Fe2Co4ZnAl (P4/mmm) by r²SCAN -> net spin moment 1.34 μB/atom
PoO2 (Fm-3m) by r²SCAN -> shear modulus μ 83 GPa, Young's modulus of elasticity 217 GPa
Ag3VTe4 (#215) by r²SCAN -> formation energy from the elements -0.21 eV per atom
CaBePF (P4/nmm) by HSE -> net spin moment 0.00 μB/atom
Hf2TaN2 (#129) by r²SCAN -> K_0 256 GPa
K2CuVSe4 (Fddd) by r²SCAN -> high-frequency dielectric constant ε_∞ (r2SCAN) 6.18
Ca3AgSi3 (#12) by r²SCAN -> crystal density 3.28 g/cc, energy above the convex hull of competing phases -8 meV per atom, cohesive energy (E_coh) 3.85 eV per atom, density of states at the Fermi level 0.21 per eV per atom
LiLa3SnTe3(001) surface (#11) by r²SCAN -> E_vac − E_VBM 3.94 eV
Mo6Zn3GaN2 (#155) by r²SCAN -> K_0 243 GPa
Cd2Zn2PSe2Br (#164) by r²SCAN+rVV10 -> crystal density 5.59 g/cc, energy above the convex hull of competing phases 120 meV per atom, cohesive energy (E_coh) 2.60 eV per atom
Fe5Al8 (I-43m), (111) surface by r²SCAN -> γ_surf 1.77 J/m²
KHf3O2N2 (R-3m) by r²SCAN+rVV10 -> formation energy from the elements -2.34 eV per atom